triclinic PdTe₂Br₆ [P1̄, triclinic], P = 6 GPa by rVV10 (remark: doubtful: the gap is so narrow that the bands may be inverted) => harmonic mean of the directional hole effective masses 0.558 m0